LaYO3 (P3m1) was studied in PBE, where its computed VBM–CBM gap equals 4.10 eV. Within HSE06@PBE, Al<sub>4</sub>Sb<sub>2</sub>AsBi (I-42m) is found to have a computed VBM–CBM gap of 1.26 eV. Within HSE06@PBE, an antifluorite Li<sub>2</sub>S(110) slab (Fm-3m) (film thickness 10.1 Å) is found to have a computed VBM–CBM gap of 4.40 eV. Within PBE+D3(BJ), a freestanding sheet of SnSiS<sub>2</sub>Te<sub>2</sub> (Pm) (layer count 1) is found to have a computed VBM–CBM gap of 0.00 eV.